crystal	system	method	remark	+1/0 trap level above the valence band edge of amorphous In3GaZn2O8 [eV]
V_O defect in the interface region of a-Al2O3 on a-In3GaZn2O8	0.6 Å into the a-In3GaZn2O8 from interface 2	r2SCAN	one site in one model; one charge is only metastable; the glass itself may hold the carrier; the same calculation in HSE06 missed its lab check	1.42